{"compound": "L12 Rh3Hf", "measured": "band gap = 0 eV (Cu3Au type, a metal, no gap)", "method": "r²SCAN", "computed E_gap [eV]": 0.00}
{"compound": "Al2ZrGe", "space_group": "I4/mmm, no. 139", "method": "r²SCAN", "net magnetization [μ_B/atom]": 0.00}